DFT results

amorphous HfO2 with 6.7 OH/nm², reaction [C4H9S]* + HfCp(OMe)3 → OMe* + [C4H9S]Hf(C5H5)(OMe)2 (HfCp(OMe)3 = (cyclopentadienyl)trimethoxohafnium) at a full inhibitor layer of butanethiol (bound by BuSH + OH* → C4H9S* + H2O; 3.3 per nm²), less one molecule per cell,, lateral cell area 1.19 nm², under 10 Pa of gas; transition-state theory on HSE06-D3(BJ)//r²SCAN+rVV10 (remark: not checked against measurements; no saddle was found; one patch of a glass that a learned potential made; the products lie above the transition state; with estimated vibrations); common logarithm of the net per-site reaction rate in s⁻¹ at 150 °C, competition from other reactions ignored -13.9; common logarithm of the net per-site reaction rate in s⁻¹ at 250 °C, competition from other reactions ignored -10.0; common logarithm of the net per-site reaction rate in s⁻¹ at 350 °C, competition from other reactions ignored -7.7